Crystal & System & Method & Remark & Result \\
\hline
NH$_2$* on Ni(111) & periodic surface cell of 0.85 square nanometres & optB88-vdW//rev-vdW-DF2 & not checked against measurements & E$_{form}$ per adsorbate (mean, 1.2 nm⁻², reference states NH$_3$(g), H$_2$(g)) -0.43 eV; E$_{form}$ per adsorbate (mean, 2.4 nm⁻², reference states NH$_3$(g), H$_2$(g)) -0.41 eV; E$_{form}$ per adsorbate (mean, 3.5 nm⁻², reference states NH$_3$(g), H$_2$(g)) -0.38 eV; E$_{form}$ per adsorbate (mean, 4.7 nm⁻², reference states NH$_3$(g), H$_2$(g)) -0.35 eV; E$_{form}$ per adsorbate (mean, 7.1 nm⁻², reference states NH$_3$(g), H$_2$(g)) -0.29 eV; E$_{form}$ per adsorbate (mean, 8.3 nm⁻², reference states NH$_3$(g), H$_2$(g)) -0.27 eV \\
θ-CuAl$_2$(001) slab with Al termination and a C$_2$H$_5$ adsorbate layer & periodic surface cell of 1.46 square nanometres & optB88-vdW//rev-vdW-DF2 & not checked against measurements; the surface itself rearranges & E$_{form}$ per adsorbate (mean, 4.1 nm⁻², reference states CH$_4$(g), H$_2$(g)) 0.73 eV; E$_{form}$ per adsorbate (mean, 4.8 nm⁻², reference states CH$_4$(g), H$_2$(g)) 0.74 eV; E$_{form}$ per adsorbate (mean, 5.5 nm⁻², reference states CH$_4$(g), H$_2$(g)) 0.79 eV; E$_{form}$ per adsorbate (mean, 6.2 nm⁻², reference states CH$_4$(g), H$_2$(g)) 0.87 eV; E$_{form}$ per adsorbate (mean, 8.2 nm⁻², reference states CH$_4$(g), H$_2$(g)) 1.16 eV; E$_{form}$ per adsorbate (mean, 8.9 nm⁻², reference states CH$_4$(g), H$_2$(g)) 1.35 eV \\